According to r2SCAN meta-GGA, a Zn atom (bonded to 4 O; 3.76 Å from the defect) at interstitial H (charge -1; as H on metal; nearest metals In at 1.9 Å, In at 2.0 Å, In at 3.6 Å, In at 3.7 Å and In at 3.7 Å) in a-InGaZnO₄ (low density, 5.53 g/cc) (remark: not checked against measurements; a learned potential made the glass; usually not the lowest form at this charge; without the cell's charged background, about 0.2 eV higher per unit of positive charge; with the core hole its sign may differ) has an initial-state Zn 1s binding energy relative to the average for zinc in the defect-free film of 0.30 eV and a Zn 1s binding energy shift without final-state effects, relative to the same atom in the absence of the defect of 0.03 eV.